Simulation summary

a free-standing (100) film of 6 cation layers cut from monoclinic (P21/c) HfO2 (at -1.5% biaxial strain, bare) was studied in PBEsol on r²SCAN+rVV10 geometries (remark: not checked against measurements), where its specific surface energy (mean of both faces, relative to the equally strained crystal) equals 1.86 J/m2, its energy difference ΔE relative to the undeformed monoclinic (P21/c) bulk crystal equals 533.7 meV per cation, its ΔE_bulk of the parent crystal at the same strain vs. the strain-free m-phase (P21/c) equals 21.9 meV per cation and its absolute electrostatic potential energy difference between the vacuum regions on either side of the slab equals 0.00 eV.
a free-standing (-101) film of 8 cation layers cut from monoclinic (P21/c) ZrO2 (in-plane lattice relaxed, with areas as cut, bare) was studied in HSE06 on r²SCAN+rVV10 geometries (remark: not checked against measurements), where its specific surface energy (mean of both faces) equals 1.33 J/m2, its ΔE_tot w.r.t. the bulk P21/c phase equals 366.1 meV per cation and its absolute electrostatic potential energy difference between the vacuum regions on either side of the slab equals 0.01 eV.
a polar o-phase (Pca21) Hf0.5Zr0.5O2 (110) film with 8 layers of metal ions and vacuum on both sides (polar axis c, Hf and Zr in alternate planes, with 5 H2O taken up on each face per 37 Å² cell) was studied in PBEsol on r²SCAN+rVV10 geometries (remark: the same calculation in r2SCAN+rVV10 missed its lab check), where its specific surface energy (mean of both faces, relative to the crystal and free H2O at 0 K) equals -1.02 J/m2 and its [E(slab + n H2O) − E(bare slab) − n E(H2O)]/n equals -1.198 eV.